Simulation summary

InTlICl (#160) / r2SCAN+rVV10 / electron effective mass: 0.63 electron masses
C10H13NO5 (#2) / r2SCAN+rVV10 / electron effective mass: 6.40 electron masses
TlMgVBr6 (thallium magnesium vanadium bromide) (#5) / r2SCAN+U+rVV10 / electron effective mass: 3.10 electron masses
Rb3Y2ScO6 (rubidium yttrium scandium oxide) (#12) / r²SCAN / electron effective mass: 0.62 electron masses
MgScO(BO3) (Pmc21) / r²SCAN / electron effective mass: 1.70 electron masses
C12H10CdN2O8 (#13) / r2SCAN+rVV10 / electron effective mass: 3.30 electron masses
Fr2KLuCl6 (francium potassium lutetium chloride) (#225) / r2SCAN+rVV10 / electron effective mass: 0.38 electron masses
Sc5Tc2O12 (C2/m) / r²SCAN / electron effective mass: 2.70 electron masses
RbMgP (rubidium magnesium phosphide) (#129) / r2SCAN+rVV10 / electron effective mass: 0.33 electron masses
Ca2ZrO4 (calcium zirconium oxide) (#55) / r²SCAN / electron effective mass: 1.00 electron masses
Ca2Co3O8 (calcium cobalt oxide) (#2) / r2SCAN+U / electron effective mass: 28.00 electron masses
Ac2WN4 (actinium tungsten nitride) (#12) / r²SCAN / electron effective mass: 0.47 electron masses
Na3PdGa3O8 (sodium palladium gallium oxide) (#166) / r²SCAN / electron effective mass: 1.00 electron masses
CmTaO4 (P2/c) / r²SCAN / electron effective mass: 2.70 electron masses
Ag2TeO4 (#15) / r²SCAN / electron effective mass: 0.35 electron masses
Ca2MnInO5 (calcium manganese indium oxide) (#4) / r2SCAN+U / electron effective mass: 2.00 electron masses
LaTeBr (#62) / r2SCAN+rVV10 / electron effective mass: 0.56 electron masses
Pa2O4S (#166) / r²SCAN / electron effective mass: 3.60 electron masses
RuVCl6 (P31m) / r2SCAN+U+rVV10 / electron effective mass: 4.00 electron masses
GdYO3 (gadolinium yttrium oxide) (#62) / r²SCAN / electron effective mass: 31.00 electron masses
C10H9ClN2O6 (P-1) / r2SCAN+rVV10 / electron effective mass: 21.00 electron masses
Fe24LiK6S26Cl (#25) / r²SCAN / electron effective mass: 7.90 electron masses
C10H16Cl3N5Os (#15) / r2SCAN+rVV10 / electron effective mass: 34.00 electron masses
Li4DyEr3S8 (lithium dysprosium erbium sulfide) (#166) / r²SCAN / electron effective mass: 0.50 electron masses
LiFe3Cl8 (C2/m) / r2SCAN+U+rVV10 / electron effective mass: 16.00 electron masses
C7H16N2O4 (#4) / r2SCAN+rVV10 / electron effective mass: 4.60 electron masses
C6H4N4O3Zn (#14) / r2SCAN+rVV10 / electron effective mass: 6.80 electron masses
PtGeF6 (C2/m) / r2SCAN+rVV10 / electron effective mass: 3.40 electron masses
AcLa3O4Cl4 (#25) / r²SCAN / electron effective mass: 0.79 electron masses
Na3In3VCl8 (sodium indium vanadium chloride) (#166) / r2SCAN+U+rVV10 / electron effective mass: 0.63 electron masses
Ca10P6O24Se (#147) / r²SCAN / electron effective mass: 0.92 electron masses
stannite-type ZnCu2SiTe4 / r2SCAN+rVV10 / electron effective mass: 0.23 electron masses